Simulation summary

Crystal & Case & Method & Remark & Result \\
\hline
aqueous Si-N bond scission in Si(NH$_{2}$)$_{2}$F-NHSiH$_{3}$ (a cluster representing silicon nitride) by HF in the presence of H$_{3}$O⁺ & 3 additional explicit water molecules, 1 M preassociated etchant, associative pathway & LC-ωPBE-D3(BJ)/SMD//B3LYP-D4 & this method missed its lab check & relative Gibbs energy of TS4 (2 H transfers, 25 °C, separated reactants taken as zero) -94.5 kJ mol⁻¹; ΔG(INT4) vs. separated reactants (adduct, 25 °C) -148.0 kJ mol⁻¹; Gibbs free energy at 25 °C of the fifth transition structure (breaking Si–N bond) referenced to the infinitely separated reactants -114.0 kJ mol⁻¹; Gibbs free energy of the product complex relative to the separated reactants at 25 °C -160.2 kJ mol⁻¹ \\
breaking of the Si–O bond by aqueous HF plus H$_{3}$O⁺ in a SiF$_{3}$-OSi(NH$_{2}$)$_{3}$ cluster representing silicon oxynitride & 3 additional explicit water molecules, 1 M preassociated etchant, associative pathway & ωB97M-V/SMD//B3LYP-D4 & this method missed its lab check & Gibbs free energy of TS4 (Si–O cleavage and H transfer) relative to the separated reactants at 25 °C -32.8 kJ mol⁻¹; Gibbs free energy of the product complex relative to the separated reactants at 25 °C -56.9 kJ mol⁻¹ \\